DFT results

- trigonal HgAu<sub>3</sub> in #164: DFT-r2SCAN current spin polarization P (majority minus minority) 0.00 %, minimum plasma energy ħω_p over all directions 7.45 eV, largest principal value of the plasma frequency tensor 8.28 eV, resistivity–MFP product 11.0 10⁻¹⁶ Ω m², resistivity–mean free path product along the most favorable axis 10.4 10⁻¹⁶ Ω m², resistivity–mean free path product along the least favorable axis 11.4 10⁻¹⁶ Ω m²
- rhombohedral Be<sub>4</sub>Ti<sub>3</sub>C<sub>5</sub> in #166, (01-18) face: DFT-r2SCAN WF 4.18 eV
- rutile OsO<sub>2</sub>: DFT-r2SCAN enthalpy of formation -1.06 eV per atom; vs experiment: formation enthalpy -1.02 eV/atom (298 K)
- monoclinic PbBi(OH)Te<sub>2</sub>·2H<sub>2</sub>O in #8: HSE06 with spin-orbit coupling offset of the smallest direct gap above the band gap from the HSE06 hybrid functional with spin-orbit interaction 0.12 eV, valence-band-edge valley splitting calculated with HSE06 0.000 meV, proportion of Rashba-type spin texture at the CB edge calculated with HSE06 98 %
- monoclinic Mg<sub>3</sub>SeS<sub>2</sub> in #9: DFT-HSE06 volume 23.9 Å3/atom
- hexagonal Ru<sub>3</sub>YB<sub>2</sub> in #191, (11-20) face: r2SCAN+rVV10 surface energy per unit area 2.64 J m-2
- hexagonal Cd<sub>2</sub>Hg in #194, (10-12) face: r2SCAN+rVV10 surface energy per unit area 0.59 J m-2
- Y3Sc2Al3O12 in Ia-3d, temperature: 300: Boltzmann equation in PET-MAD, on a structure that the potential relaxed and DFT didn't wave-like tunneling fraction of κ<sub>L</sub> at room temperature from the Boltzmann transport equation with a machine learning potential 16.14 %, fractional four-phonon scattering rate Γ<sub>4</sub>/Γ<sub>tot</sub> of heat-carrying phonons at room temperature from the Boltzmann transport equation (BTE) using an ML interatomic potential 2.3 %, phonon mean-free-path at a normalised accumulated thermal conductivity of 0.5 at room temperature (Peierls–Boltzmann equation, ML interatomic potential) 79.3 nm, a-axis lattice thermal conductivity at room temperature (BTE, machine-learned potential) 6.84 W/(m K), κ<sub>ph</sub>,b (300 K, MLIP + BTE) 6.84 W/(m K), phonon thermal conductivity along the c axis at room temperature from the BTE with an ML potential 6.84 W/(m K); vs experiment: thermal conductivity 8.5 W/(m K) (garnet, 298 K, undoped)
- monoclinic Te<sub>8</sub>S in #5, temperature: 600, bands: hse06, carriers: holes, doping: 19: r2SCAN's bands fitted to HSE06's (with spin-orbit coupling) E<sub>g</sub> of the adopted band structure in HSE06 with spin-orbit interaction 0.92 eV
- ternary skutterudite Ge<sub>3</sub>Ir<sub>2</sub>Se<sub>3</sub> in #148: strained cells' stresses (r2SCAN) P-wave modulus (AMSET input) 223 GPa
- tetragonal Be<sub>3</sub>AgCu<sub>5</sub>Os in #99: DFT (LDA) bulk modulus K 183 GPa
- orthorhombic Rh<sub>2</sub>SrO<sub>4</sub> in #62: DFT-r2SCAN enthalpy of formation -1.60 eV per atom
- CoMnCr4O8 in F-43m: r2SCAN+U elastic shear modulus 76 GPa, elastic modulus 201 GPa
- rhombohedral Al<sub>2</sub>CoFe<sub>7</sub>Si<sub>6</sub> in #166, spin-orbit: if heavy: DFT-r2SCAN phonon-limited resistivity at room temperature along the most conductive direction (r2SCAN, with any spin-orbit correction) 3.15 micro-ohm cm, resistivity anisotropy ρ<sub>max</sub>/ρ<sub>min</sub> (r2SCAN, with any spin-orbit correction) 1.05, phonon-limited resistivity at 77 K from the Ziman formula (r2SCAN, including any spin-orbit correction) 0.22 micro-ohm cm, r2SCAN phonon-limited temperature coefficient of resistivity α at room temperature with any correction for spin-orbit coupling 0.462 % per K, r2SCAN Drude scattering time τ of electrons at room temperature, including any SOC correction 103.0 fs, r²SCAN intraband plasma frequency with spin-orbit coupling correction, if any 3.82 eV
- tetragonal CdHg<sub>2</sub>MgSe<sub>4</sub> in #121: r2SCAN+rVV10 bulk modulus K 52 GPa
- tetragonal TaHfSc<sub>2</sub>CN<sub>3</sub> in #99: DFT-r2SCAN bulk modulus K 259 GPa
- cubic Al<sub>4</sub>Ga<sub>4</sub>Cu<sub>3</sub>Ni in #215, wavelength: 633, thickness: 10: DFT-PBEsol lowest principal plasma energy 7.91 eV, intermediate-to-maximum principal plasma frequency ratio 1, optical reflectivity at a wavelength of 633 nm 40 %, Q<sub>LSP</sub> (−ε′/ε″) at 633 nm 0.00, CIELAB lightness 75, CIE a* -4
- hexagonal IrBa<sub>3</sub>N<sub>3</sub> in #176, (0001) face: DFT-r2SCAN surface energy per unit area 0.49 J m-2
- LiNiRhSb in P4/nmm: DFT-r2SCAN volume 13.8 Å3/atom
- triclinic Zr<sub>13</sub>Mg<sub>4</sub>O<sub>30</sub> in #2: DD-RSH-CAM with spin-orbit coupling calculated band gap 6.74 eV
- tetragonal Bi<sub>2</sub>AlGa in #122, (2 1 1) face: r2SCAN+rVV10 surface energy per unit area 0.59 J m-2
- IrZn5 in P3m1, element: Zn: r2SCAN, harmonic single-axis r.m.s. atomic displacement √⟨u²⟩ of Zn at T = 298 K (r2SCAN meta-GGA) 0.105 Å
- InAlSb2 in Pna21: r2SCAN+rVV10 elastic shear modulus 27 GPa, elastic modulus 68 GPa
- tetragonal Bi<sub>8</sub>Sn<sub>2</sub>CuIr<sub>4</sub>Co<sub>5</sub>Zr<sub>10</sub> in #81, temperature: 900, bands: hse06, carriers: electrons, doping: 19: strained cells' stresses (r2SCAN) P-wave modulus (AMSET input) 219 GPa